DFT results

crystal  case  method  remark  E_kin of the projectile at 67.8 fs [eV]  E_kin of the projectile at 79.7 fs [eV]  E_kin of the projectile at 95.3 fs [eV]  E_kin of the projectile at 134.3 fs [eV]  E_kin of the projectile at 282.7 fs [eV]  E_kin of the projectile at 408.7 fs [eV]
Si(100)-(2×1):Cl with one Cl per dimer Si atom  one impact of a neutral 25 eV Xe atom, incident along the surface normal, on a trajectory passing 1.91 Å from the Si atom 1.2 Å below the top and 0.14 Å from the Si atom 2.5 Å below the top, substrate at 0 K, depth measured down from the topmost host atom, negative above it  r2SCAN molecular dynamics  one trajectory, not a mean  20.91  19.34  12.72  4.03  0.06  0.12